Calculated properties

(0001) face of 4H-SiC with each surface silicon capped by a single OH group, band of the Si-O stretch of OH bonded to Si (the lower in wavenumber of 2 such; 6 modes per cell) at the reacting site before the step O-H* + Hf(NMe2)4 → O-Hf(NMe2)3* + HNMe2, cell area 1.0 nm² by PBEsol (remark: not checked against measurements; an idealized termination) → IR intensity per cell with the field normal to the surface 2.3 km/mol